Calculated properties

DFT-HSE06 gives a Si dangling bond back-bonded to two C and one O near the SiO2/3C-SiC(001) interface (0.8 Å into the 3C-SiC from interface 1) (remark: one site in one model; this method failed its lab check) a transition level above valence band of 3C-SiC (+1/0) of 1.74 eV, a transition level below conduction band of 3C-SiC (+1/0) of 0.48 eV, a defect level (+1/0) above E_V of a-SiO2 of 3.87 eV and a trap depth below the conduction band of amorphous SiO2, +1/0 transition of 3.60 eV.